First-principles data

compound  system  functional  remark  result
reaction SiH3N(CH3)2* → N(CH3)2* + SiH3* on Si-terminated CoSi2(111) precovered with 2.7 Me-amd per nm²  1.49 nm² cell, Me-amd: N,N'-dimethylacetamidinate  r²SCAN+rVV10//rev-vdW-DF2  the same calculation in rev-vdW-DF2 missed its lab check on clean surfaces' barriers; an adsorbed state may be short-lived; the layer has a lower arrangement that the search missed; the layer rearranges into a higher form than its reference, and a lower one may exist; only an estimate, as no saddle converged  reaction barrier measured from the adsorbed reactant 1.09 eV
Ta–O bond cleavage in TaO(OH)2-OTaO(OH)2 (a cluster model of Ta2O5) by OH⁻ in aqueous solution  3 extra explicit H2O, [etchant] = 1 M, hydrolysis pathway  ωB97M-V/SMD//B3LYP-D4  this method missed its lab check; the change with temperature is unreliable; the metal has fewer neighbors than in many solids, so may react far more easily than its film; the metal may hold too few waters; ωB97M-V's barriers on metals are below measured ones; forms with a further bridge, which can be much lower, were left out  effective activation Gibbs energy at 80 °C (maximum rise above the lowest preceding minimum, reactants included) 53.6 kJ mol⁻¹; log10 k (Eyring, per bond, k in s⁻¹, 80 °C, 1 M etchant) 4.9
Si(111) slab bearing a single chemisorbed OH on every top-layer atom  band of the Si-O stretch of OH bonded to Si (4 modes per cell) at the reacting site after the step O-H* + SiMe3(NMe2) → O-SiMe3* + HNMe2, cell area 1.2 nm²  r²SCAN+rVV10  an idealized termination; the product may have lower forms  average interatomic distance in the bonds that stretch 1.674 Å; longitudinal Cartesian force constant between the bonded atoms 22.3 eV/Å²
1L-NbOI2 (NbOI2-type)  under +4% biaxial strain, homogeneous polarization switching with fixed lattice constants  LDA  not checked against measurements  energy barrier for polarization switching 70.44 meV per 8-atom cell
amorphous Ga-Zn oxide (Ga:Zn = 1:2)  Zn atom (neighbours O at 1.83, 1.85 and 1.94 Å; nearest metal Zn at 2.86 Å; 2.7 Å from the defect) at an O vacancy (charge +2; the missing O was bonded to 1 Ga and 3 Zn; nearest metals Zn at 2.3 Å, Zn at 2.4 Å, Zn at 2.7 Å, Ga at 3.0 Å and Ga at 3.5 Å)  HSE06 ΔSCF on r²SCAN geometries  not checked against measurements; a learned potential made the glass; without the cell's charged background, about 0.2 eV higher per unit of positive charge  core-electron binding energy shift ΔCEBE of Zn 2p from the Zn mean in the defect-free film 0.87 eV
monoclinic (P21/c) Hf0.5Zr0.5O2 with Al on 9.38% of the cation sites and V on 9.38% of the cation sites  stress-free, one quasi-random Hf13Zr13Al3V3O64 cell  LDA  not checked against measurements  relative energy with respect to the ferroelectric Pca2_1 phase -44.3 meV per formula unit
a-InGaO (In:Ga = 1:2)  Ga atom (bonded to 4 O; 2.69 Å from the defect) at interstitial H (charge -1; as H on metal; nearest metals Ga at 1.6 Å, In at 2.5 Å, Ga at 2.7 Å, Ga at 2.8 Å and In at 3.5 Å)  r2SCAN  such values missed their lab check; a learned potential made the glass; usually not the lowest form at this charge; includes a lasting rearrangement of the glass  C_Q(⁷¹Ga) 27.3 MHz; asymmetry parameter of the nuclear quadrupole interaction 0.46
aqueous-phase attack of the OH⁻ ion that cleaves the Si–N bond of Si(OH)3-NHSiH3 (a cluster representing silicon nitride)  6 extra explicit H2O, [etchant] = 1 M, associative pathway  ωB97M-V/C-PCM//B3LYP-D4  this method missed its lab check; in ωB97M-V/SMD it lies below a neighboring minimum, so is no barrier from that side  relative Gibbs energy of TS3 (Si-N scission, 25 °C, separated reactants = 0) 19.5 kJ mol⁻¹